{"compound": "In5As3S3", "space_group": "Pmm2, no. 25", "system": "neutral vacancy on the sulfur sublattice (VS)", "method": "DFT (r2SCAN)", "net magnetic moment of the vacancy supercell relative to the pristine supercell [μ_B]": 0.00}
{"compound": "LaGaTe2", "space_group": "Cmcm, no. 63", "system": "neutral vacancy on the lanthanum sublattice (VLa)", "method": "r²SCAN+rVV10", "net magnetic moment of the vacancy supercell relative to the pristine supercell [μ_B]": 0.00}
{"compound": "FeCoPt2", "space_group": "P4/mmm, no. 123", "system": "neutral vacancy on the cobalt sublattice (VCo)", "method": "DFT (r2SCAN)", "net magnetic moment of the vacancy supercell relative to the pristine supercell [μ_B]": -1.97}
{"compound": "Hf4ZrN6", "space_group": "Cmcm, no. 63", "system": "neutral vacancy on the nitrogen sublattice (VN)", "method": "DFT (r2SCAN)", "net magnetic moment of the vacancy supercell relative to the pristine supercell [μ_B]": 0.00}
{"compound": "Zn2TaN3", "space_group": "Cmc2_1, no. 36", "system": "neutral vacancy on the nitrogen sublattice (VN)", "method": "r²SCANh", "net magnetic moment of the vacancy supercell relative to the pristine supercell [μ_B]": 1}
{"compound": "HfNb2C2", "space_group": "Immm", "system": "neutral C vacancy", "method": "DFT (r2SCAN)", "net magnetic moment of the vacancy supercell relative to the pristine supercell [μ_B]": 0.00}
{"compound": "Ho4CdS2", "space_group": "Cmcm, no. 63", "system": "neutral vacancy on the sulfur sublattice (VS)", "method": "DFT (r2SCAN)", "remark": "4f moments left out", "net magnetic moment of the vacancy supercell relative to the pristine supercell [μ_B]": 0.00}
{"compound": "ZnCr2O4", "space_group": "Fd-3m, no. 227", "system": "neutral vacancy on the oxygen sublattice (VO)", "method": "DFT (r2SCAN)", "net magnetic moment of the vacancy supercell relative to the pristine supercell [μ_B]": 0.00}
{"compound": "InGa3Te4", "space_group": "P6_3mc, no. 186", "system": "neutral vacancy on the tellurium sublattice (VTe)", "method": "r²SCAN+rVV10", "net magnetic moment of the vacancy supercell relative to the pristine supercell [μ_B]": 0.00}
{"compound": "CdSc2S4", "space_group": "Fd-3m, no. 227", "system": "neutral vacancy on the sulfur sublattice (VS)", "method": "r²SCANh", "net magnetic moment of the vacancy supercell relative to the pristine supercell [μ_B]": 0.00}
{"compound": "BiSe2", "space_group": "C2/m, no. 12", "system": "neutral vacancy on the bismuth sublattice (VBi)", "method": "r²SCAN+rVV10", "net magnetic moment of the vacancy supercell relative to the pristine supercell [μ_B]": 0.00}
{"compound": "CuGaGeTe4", "space_group": "I-4, no. 82", "system": "neutral vacancy on the tellurium sublattice (VTe)", "method": "DFT (r2SCAN)", "net magnetic moment of the vacancy supercell relative to the pristine supercell [μ_B]": 0.00}
{"compound": "Ag2MgGeSe4", "space_group": "I-4, no. 82", "system": "neutral vacancy on the silver sublattice (VAg)", "method": "DFT (r2SCAN)", "net magnetic moment of the vacancy supercell relative to the pristine supercell [μ_B]": 0.00}
{"compound": "CaPdBi2", "space_group": "P4/nmm", "system": "neutral Ca vacancy", "method": "DFT (r2SCAN)", "net magnetic moment of the vacancy supercell relative to the pristine supercell [μ_B]": 0.00}
{"compound": "Mg3ZnSe4", "space_group": "Pmn2_1, no. 31", "system": "neutral vacancy on the zinc sublattice (VZn)", "method": "DFT (r2SCAN)", "net magnetic moment of the vacancy supercell relative to the pristine supercell [μ_B]": 0.00}
{"compound": "Ga2AlN3", "space_group": "Imm2, no. 44", "system": "neutral vacancy on the aluminum sublattice (VAl)", "method": "r²SCAN+rVV10", "net magnetic moment of the vacancy supercell relative to the pristine supercell [μ_B]": 3}